Simulation summary

Q: What does r²SCAN+rVV10 give for the monoclinic SnSr₂S₃ (001) surface in C2/c, no. 15 (15.9 Å film)?
A: The conduction band minimum below the vacuum level is 1.50 eV.

Task: estimate the DFT-r2SCAN result for the monoclinic TaBa₂Li₃N₄ (001) surface in C2/c, no. 15 (4.8 Å film).
Answer: conduction band minimum below the vacuum level 0.88 eV

Task: estimate the DFT-r2SCAN result for the orthorhombic Ba₃SiCl₂ (100) surface in Immm, no. 71 (4.7 Å film).
Answer: conduction band minimum below the vacuum level 1.63 eV

Task: estimate the HISS result for the orthorhombic LiKO (001) surface in Cmce, no. 64 (12.8 Å film).
Answer: conduction band minimum below the vacuum level 1.54 eV